Simulation summary

- sigma-5 (310)[001] symmetric tilt grain boundary in fcc Ag with Ni impurity, replacing Ag at the most compressed boundary site, coverage of one solute atom per 1.07 nm²: r2SCAN (remark: this method missed its lab check) segregation energy relative to a substitutional site in bulk Ag (negative = favorable segregation) 0.00 eV
- diamond-cubic Ge [Fd-3m], Ir on Ge's site, net spin 1 μB at charge 0 and 0 μB at charge -1: HSE06 (remark: the spin is unsure; such energies were too low in their lab check) vertical transition energy for radiative electron capture, initial charge state 0 0.12 eV, vertical photoionisation energy for electron release from charge state -1 0.48 eV, vertical optical emission energy, defect to valence band, charge -1 before capture 0.31 eV, vertical optical ionization energy, hole to the valence band, initial charge state 0 0.67 eV
- SiO2 [P3_121], α-quartz type, relaxed shear deformation along [2-1-10] on (01-11): r2SCAN (remark: this method missed its lab check; the indices depend on the axes' setting, which may be turned 180° about c from the usual one) theoretical shear strength at the first true-stress peak 14.1 GPa, ratio of ideal shear strength to shear modulus 0.509
- low-density a-InGaZnO4 (ρ = 4.75 g/cm³), H atom (neighbours In at 2.28 Å (which has 5 O); nearest O at 1.90 and 2.48 Å) with the most spin in its sphere at an O vacancy holding two H (charge +1; as two H on metals; the missing O was bonded to 2 In and 1 Ga; nearest metals Ga at 1.7 Å, In at 2.0 Å, In at 2.4 Å, Ga at 3.3 Å and Zn at 3.9 Å): HSE06 on r2SCAN geometries (remark: a learned potential made the glass; the structure isn't a minimum in HSE06; this form is never the stable one in HSE06) ¹H isotropic hyperfine parameter a 1081 MHz, smallest-magnitude principal value of the ¹H hyperfine tensor 1075 MHz, principal hyperfine parameter Aii of ¹H (second largest in magnitude) 1082 MHz, largest-magnitude principal value of the ¹H hyperfine tensor 1085 MHz
- gas-phase dissociation Zr(MeCp)2⁺ → Zr(MeCp)⁺ + MeCp: ωB97M-V//ωB97X-D3(BJ) (remark: not checked against measurements) 0 K dissociation energy 5.11 eV
- indium zinc oxide (amorphous, 5 In per 1 Zn), O atom (bonded to 3 In; 2.90 Å from the defect) at an O vacancy (charge +2; the missing O was bonded to 4 In; nearest metals In at 2.3 Å, In at 2.5 Å, In at 2.6 Å, In at 2.7 Å and Zn at 3.2 Å): r2SCAN (remark: not checked against measurements; a learned potential made the glass; without the cell's charged background, about 0.2 eV higher per unit of positive charge; with the core hole its sign may differ) initial-state chemical shift of the O 1s binding energy from its mean in the defect-free film 0.19 eV, ΔEB(O 1s, initial state) with respect to the same site in the defect-free cell 0.21 eV
- the second transition state in the aqueous cleavage of the Si-Si bond of SiH2(OH)-SiF3 (a cluster model of silicon) by water, 3 further explicit waters, in pure water, associative path; at this point: H transfer: ωB97M-V/SMD//B3LYP-D4 WBI of the Si–Si bond to the leaving group 0.71, IAO partial charge of the central Si 1.01 e, IAO atomic charge on the departing Si atom 1.42 e
- bare Mo(110), Si atom (bonded to 3 H and N, and to 3 Mo of the surface) of intact adsorbed SiH3(NiPr2), coverage 0.89 per nm²: PBEsol ΔSCF on r2SCAN+rVV10 geometries (remark: not checked against measurements; at best metastable, as a reacted form is lower) shift in Si 2p3/2 binding energy from that of Si bonded to 3 H and N in SiH3(NiPr2) vapor, after adding the surface's pre-adsorption work function -1.26 eV
- beta-Si3N4 [P63/m], Sb on N's site, charge 0, on the N site with 3 Si at 1.73 to 1.74 Å, atom: N with 3 Si at 1.76 Å, 4.8 Å from the defect: r2SCAN (remark: leaves out electrons in basins with no nucleus) net Bader charge on N in the ground state -2.31 e, change in N Bader charge relative to the perfect crystal 0.00 e
- chlorine replacing nickel at a Σ5 (210)[001] symmetrical tilt boundary in CsCl-structured NiAl, GB solute coverage = 1.36 atoms nm⁻²: r2SCAN nearest-neighbour Cl–Al spacing (minimum) 2.19 Å, Bader charge qB of the Cl impurity -1.16 e, change in grain boundary normal expansion with respect to the clean boundary 0.14 Å
- hydroxylated monoclinic HfO2(-111), with 2.3 terminal OH and 2.3 bridging OH per nm², Hf atom (in C6H17HfN2; bonded to H and 2 N, and to 2 O of the surface) of the adsorbed product of the step O-Hf(NEtMe)3* → O-HfH(NEtMe)2* + MeN=CHMe (earlier: Hf(NEtMe)4 binds at O-H and loses NEtMe as HNEtMe), coverage 0.76 per nm²: r2SCAN+rVV10 (remark: the product may have lower forms) hafnium–hydrogen bond length 1.95 Å, shortest Hf–N bond length 2.06 Å, length of the longest hafnium–nitrogen bond 2.17 Å, shortest Hf–O bond length to the surface 1.90 Å, maximum bond length r_max(Hf–O_surf) 2.14 Å, height z (z = 0 at the top heavy atom of the adsorbate-free surface) 0.7 Å
- amorphous In-Ga-Zn-O (In:Ga:Zn = 2:2:1), In atom (bonded to 5 O at 2.11 to 2.30 Å), defect-free, melt-quenched sample 8: r2SCAN with semicore states (remark: such values missed their lab check, which had only other elements; a learned potential made the glass) ¹¹⁵In C_Q 290 MHz